## pristine rhodium (111) substrate, Ti atom (bonded to 4 F, and to Rh of the surface) of intact adsorbed TiF4, coverage 1.01 × 10¹⁴ cm⁻²
r2SCAN ΔSCF on r2SCAN+rVV10 geometries results
remark: its lab check passed, but had no case like this; its calibration, in a metal, may not carry over; less sure for a transition metal in a compound
E_B(Ti 2p3/2) (E_F = 0, calibrated to one experimental line): 456.02 eV

## carbon-depositing step CCCCC* → CCCC* + C* on the (110) face of molybdenum
harmonic transition-state theory on optB88-vdW//rev-vdW-DF2 results
remark: the same calculation in rev-vdW-DF2 missed its lab check on barriers
log10(k_1/s⁻¹), forward step, T = 200 °C: 4.7
log10(k_1/s⁻¹), forward step, T = 300 °C: 6.3
log10(k_1/s⁻¹), forward step, T = 400 °C: 7.3
lg(k_rev/s⁻¹) at 300 °C, site-normalised, unit coverages: -0.4

## a-InGaZnO4 (cooling rate 270 K/ps), O atom (bonded to 1 In, 1 Ga and 1 Zn; 2.78 Å from the defect) at interstitial H (charge -1; as H on metal; nearest metals Ga at 1.7 Å, Ga at 1.8 Å, Ga at 2.5 Å, In at 2.8 Å and Ga at 3.2 Å)
HSE06 on r2SCAN geometries results
remark: such values missed their lab check; a learned potential made the glass; usually not the lowest form at this charge; includes a lasting rearrangement of the glass
¹⁷O quadrupolar coupling constant C_Q: 4.13 MHz

## initially unpassivated copper (110) surface with chlorine adsorbed to an areal density of 2.8 atoms/nm², removal of one surface atom as Cu(g), 0.72 nm^2 surface supercell
rev-vdW-DF2//r2SCAN+rVV10 results
remark: not checked against measurements; an upper bound
ΔE_removal at the most favorable site found, with any ligands drawn from the surface: 3.92 eV